First-principles data

## CoPt12Cu3 [P4/mmm]
r2SCAN meta-GGA results
elastic stiffness C11: 327 GPa
elastic stiffness C12: 207 GPa
elastic stiffness C13: 203 GPa
elastic stiffness C33: 325 GPa
elastic stiffness C44: 103 GPa
elastic stiffness C66: 107 GPa

## Ba7Rh2Ag2 [P-1]
r2SCAN meta-GGA results
elastic stiffness C11: 32.2 GPa
elastic stiffness C12: 13.2 GPa
elastic stiffness C13: 11.4 GPa
elastic stiffness C22: 30.5 GPa
elastic stiffness C23: 12.9 GPa
elastic stiffness C33: 36.4 GPa